Computed values

rev-vdW-DF2 gives the Langmuir–Hinshelwood step RhCl3* + H* → RhCl2* + HCl* on the (111) surface of Rh precovered with 11.9 H per nm² (surface cell area 1.01 nm²) (remark: the barrier may be too high, as the path starts above the reactants' lowest state; the barrier may be too low, as DFT didn't follow the whole path; DFT didn't follow the whole path) a Rh-Cl distance in the transition state (breaking bond) of 2.43 Å, a Cl-H distance in the transition state (forming bond) of 1.56 Å, a magnitude of the transition state's imaginary frequency (rigid slab) of 622 cm-1, a net Bader charge on the adsorbate in the transition state of -0.38 e and a zero-point correction to the forward barrier of -0.08 eV.
DD-RSH-CAM predicts that Ga on Ge's site in Ge4SeS3 (P-1) (an ordered alloy, on the 2i site with 3 S neighbours at a mean 2.44 Å) (remark: a charge may not be stable; this method missed its lab check on levels) has an emission width at 300 K (electron capture at charge 0) of 0.35 eV.